First-principles data

According to HSE06, SrY3Si8CN13 (P3) has a calculated min. direct gap of 4.39 eV and a calculated band-gap energy (incl. SOC) of 4.38 eV.
According to HSE06, Sr6NbO8 (Fm-3m) has a calculated min. direct gap of 1.42 eV.
According to HSE06, Hg2(OH)F3·H2O (P21/m) has a calculated min. direct gap of 3.42 eV and a calculated band-gap energy (incl. SOC) of 3.28 eV.
According to HSEsol, CsKLi4Se2S (P4/nmm) has a calculated min. direct gap of 3.24 eV, a calculated band-gap energy (incl. SOC) of 3.13 eV, a volumetric mass density of 3.26 g/cc and an E_compound − E_competing phases of 33 meV per atom.
According to HSE06, Sc3GaO6 (R-3) has a calculated min. direct gap of 6.37 eV.
At the HSE06 level, rock-salt RbBr (Fm-3m) shows a calculated min. direct gap of 5.53 eV. Experimentally, RbBr (Fm-3m) has a band gap of 7.2 eV (rock salt, mostly low-temperature values).
According to HSE06, Ce3N4 (I-43d) has a calculated min. direct gap of 2.45 eV.
According to HSE06, CaSnTe2 (Cmcm) has a calculated min. direct gap of 0.59 eV and a calculated band-gap energy (incl. SOC) of 0.37 eV.